Computed values

low-density a-InGaZnO<sub>4</sub> (ρ = 5.24 g/cm³), H atom (of a hydroxyl; nearest O at 0.981 and 1.69 Å; its O has Ga at 2.02 Å (which has 5 O), In at 2.06 Å (5 O)) at interstitial H (charge +1; as a hydroxyl; nearest metals Ga at 2.5 Å, Ga at 2.6 Å, Zn at 2.6 Å, In at 2.7 Å and Ga at 2.9 Å)
functional: r²SCAN
remark: such values missed their lab check, which had only other elements; a learned potential made the glass
C_Q (e²qQ/h) of ²H: 0.233 MHz
η (EFG): 0.09